Calculated properties

Q: What does DFT (r2SCAN) give for Hf3Zr2Ge3 in P63/mcm?
A: The calculated bandgap energy is 0.0 eV.

Q: What does DFT (r2SCAN) give for Sr3Au4Al4 in Immm?
A: The optical reflectivity R at 450 nm is 45 %, the optical reflectivity R at 550 nm is 48 %, the optical reflectivity R at 633 nm is 55 % and the optical reflectivity R at 650 nm is 56 %.